crystal, symmetry, system, functional, theoretical band gap [eV]
Rh₂MnSb, "Fm3̄m, #225", on the lattice of MnCo2Sb, PBEsol, 0.00
TiWC, P31m, -, HSE06, 0.00
AlNiRuNb, "I4̄m2, #119", at 8 GPa, LDA, 0.00
Al₃NiPt₂, "R3m, #160", "+1% biaxial strain in the (11-20) plane, other dimensions held", HSE06, 0.00